According to HSE06 hybrid DFT, Al substituting for Sn (5-fold site) in Sr2Rh4Sn3Sb (C222) (1 in 9) has an energy of substitution of -0.2 eV.
At the HSE06+D3(BJ) level, N_{S} (site 6 of 8) in hafnium zirconium tantalum sulfide Hf₂ZrTaS₈ (#8) (on 1 of 16 sublattice sites) shows an energy of substitution of 0.6 eV.
At the DFT-LDA level, Sb substituting for Ge in Sc2GeTe (P63/mmc) (1 in 8) (remark: doubtful: it includes the strain energy of another functional's geometry) shows an energy of substitution of -0.4 eV.
At the DFT (PBEsol) level, Sn_{Si} in monoclinic Pt₃Si (on 1 of 8 sublattice sites) shows an energy of substitution of 1.3 eV.